First-principles data

Compound	Space group	Functional	Result
PuCaCs2Cl6	Fm-3m	r²SCAN+U	average Bader volume of Cs 41.9 Å^3; average Bader volume of Ca 12.8 Å^3; average Bader volume of Pu 23.4 Å^3; average Bader volume of Cl 36.0 Å^3
Fe8Ge2B3	Pmmn	DFT-r2SCAN	average Bader volume of Fe 10.2 Å^3; average Bader volume of Ge 15.1 Å^3; average Bader volume of B 7.7 Å^3
Li2USeS2	C2/m	DFT-r2SCAN	average Bader volume of Li 4.0 Å^3; average Bader volume of U 19.5 Å^3; average Bader volume of Se 35.7 Å^3; average Bader volume of S 31.8 Å^3
Al4GaPt3Ca2	P-4m2	DFT-r2SCAN	average Bader volume of Ca 13.6 Å^3; average Bader volume of Pt 35.1 Å^3; average Bader volume of Ga 22.4 Å^3; average Bader volume of Al 8.3 Å^3
β-plumbous fluoride	-	DFT-r2SCAN	average Bader volume of Pb 21.0 Å^3; average Bader volume of F 15.1 Å^3
GaIn3Tl2I6	C2/m	r²SCAN+rVV10	average Bader volume of Tl 33.2 Å^3; average Bader volume of In 32.1 Å^3; average Bader volume of Ga 25.8 Å^3; average Bader volume of I 48.8 Å^3
W2Hf4C3P3	C2/c	DFT-r2SCAN	average Bader volume of Hf 11.7 Å^3; average Bader volume of W 13.6 Å^3; average Bader volume of C 12.4 Å^3; average Bader volume of P 19.3 Å^3
SrBa3O4	Pm-3m	DFT-r2SCAN	average Bader volume of Ba 24.3 Å^3; average Bader volume of Sr 18.9 Å^3; average Bader volume of O 17.8 Å^3
La2Pd6Si	R-3m	DFT-r2SCAN	average Bader volume of La 19.8 Å^3; average Bader volume of Pd 19.4 Å^3; average Bader volume of Si 12.4 Å^3
C18H26K2N2O4S4	P-1	r²SCAN+rVV10	average Bader volume of K 20.4 Å^3; average Bader volume of C 10.1 Å^3; average Bader volume of O 20.5 Å^3; average Bader volume of N 10.2 Å^3; average Bader volume of H 4.8 Å^3; average Bader volume of S 30.3 Å^3
Al8PdY2	P4/mmm	DFT-r2SCAN	average Bader volume of Y 15.6 Å^3; average Bader volume of Pd 34.4 Å^3; average Bader volume of Al 17.3 Å^3
GaSc2Sb	Cmcm	DFT-r2SCAN	average Bader volume of Sc 12.6 Å^3; average Bader volume of Ga 28.2 Å^3; average Bader volume of Sb 38.0 Å^3